- monoclinic HfO2, hafnium-site tin neighboring an interstitial copper atom (Sn_Hf–Cu_i): HSE (remark: some electrons of Sn_Hf–Cu_i(-3) may be the host's own; the host may rearrange around Sn_Hf–Cu_i(-3)) binding energy (Fermi energy at the conduction band edge, energy released on pairing) 0.19 eV
- InGaZnO4 (space group P2/m), oxygen-site nitrogen neighboring indium-site tungsten (NO–WIn), atomically ordered alloy: PBE0 binding energy (N_O^0 + W_In^2+ -> (N_O–W_In)^2+, energy released on pairing) 1.67 eV, binding energy (N_O^1- + W_In^2+ -> (N_O–W_In)^1+, energy released on pairing) 1.36 eV